DFT results

Compound & Space group & System & Functional & Remark & Result \\
\hline
PtAl2 & Fm-3m & Si migration by the vacancy mechanism, on Al's site, paired with a vacancy of Al & DFT-r2SCAN & - & Bader charge of Si (at the transition state) 0.93 e; magnetic moment of Si (at the transition state) 0 μB; relaxation volume (at the transition state) -3.7 Å³; shortest Si-Pt distance (at the transition state) 2.30 Å; shortest Si-Al distance (at the transition state) 2.98 Å \\
a-Si3N4 terminated by F (4.3 nm⁻²) and NH (4.3 nm⁻²) & - & surface Si atom (bonded to 3 N, and to F of the adsorbate; 2.1 Å below the adsorbate-free surface's top heavy atom) beside reacted WF6 (split into F5W (on N) and F (on Si)), coverage 0.86 per nm² & r2SCAN on r2SCAN+rVV10 geometries & one small patch, and a learned potential made the glass; the surface is metastable, as it has a lower form; other products may be lower & Bader charge of Si (ground state) 3.13 e; Bader charge of Si (with the core hole, counting its charge) 3.19 e \\
pristine (-111) facet of m-ZrO2 & - & Si atom (in Cl2Si; bonded to 2 Cl, and to 2 O of the surface) of the adsorbed product of the step SiCl3* → SiCl2* + Cl* (earlier: Si2Cl6 dissociates at its bond to SiCl3; SiCl3 = trichlorosilyl), coverage 0.75 per nm² & r2SCAN on r2SCAN+rVV10 geometries & the product may have lower forms & Bader charge of Si (ground state) 3.06 e; Bader charge of Si (with the core hole, counting its charge) 2.92 e; adsorbate's gain of Bader electrons with the core hole (which overstates the charge transfer) 0.47 \\
Cl:Si0.5Ge0.5(100)-(2×1) with both atoms of every dimer singly Cl-terminated & - & surface Si atom (bonded to Si and 2 Ge, and to F of the adsorbate; 3.3 Å below the adsorbate-free surface's top heavy atom) beside reacted NF3 (split into FN (on Ge and Si), F (on Si) and F (on Ge)), coverage 0.82 per nm² & r2SCAN on r2SCAN+rVV10 geometries & one random arrangement of the alloy; other products may be lower & Bader charge of Si (ground state) 0.98 e; Bader charge of Si (with the core hole, counting its charge) 0.12 e \\
4H-SiC & P6_3mc & Cl_C-O_i complex, 4H polytype, charge -1, on the C site with 4 Si at 1.89 Å & DFT-r2SCAN & - & Bader charge of Si (mean over 2 atoms 1.8 Å from the defect's centre) 2.79 e; Bader charge of Si (one atom 2.6 Å from the defect's centre) 2.74 e; Bader charge of C (mean over 4 atoms 2.9 Å from the defect's centre) -2.72 e; Bader charge of Si (one atom 2.9 Å from the defect's centre) 2.69 e; Bader charge of Si (one atom 3.0 Å from the defect's centre) 2.78 e; Bader charge of Si (one atom 3.1 Å from the defect's centre) 2.05 e \\
bare Al(111) slab & - & Si atom (in Cl5Si2; bonded to 3 Cl and Si) of reacted Si2Cl6 (split into Cl5Si2 (on Al) and Cl (on Al)), coverage 0.91 per nm² & r2SCAN on r2SCAN+rVV10 geometries & other products may be lower; a charge-transfer final state, so the main line may lie higher & Bader charge of Si (with the core hole, counting its charge) 1.31 e; adsorbate's gain of Bader electrons with the core hole (which overstates the charge transfer) 0.64 \\